Calculated properties

Ru3V (#194), (0001) surface, 8.4-Å-thick slab
functional: r²SCAN+SOC
density of states within about 0.2 eV of the Fermi level: 0.908 states/eV per atom